Simulation summary

Task: estimate the r2SCAN result for a neutral O vacancy in NbO (space group Pm-3m) (24-atom cell, Nb-rich).
Answer: defect formation energy 1.80 eV

Q: What does PBEsol give for the neutral Cu interstitial ($\mathrm{Cu_{i}}$) in scheelite-type AgReO$_4$ (24-atom simulation cell, with respect to the elemental phases)?
A: The defect formation energy is 1.76 eV.

Q: What does LDA give for the neutral Se vacancy (VSe) in hexagonal Al$_2$SeS (space group P$\bar{6}$m2) (32-atom simulation cell, with respect to the elemental phases)?
A: The defect formation energy is 2.95 eV.

Q: What does PBE+D3(BJ) give for V_Ga^× (site 2 of 4) in Ga4TeSeS2 (space group P3m1) (32-atom cell, from the pure elements)?
A: The defect formation energy is 2.78 eV.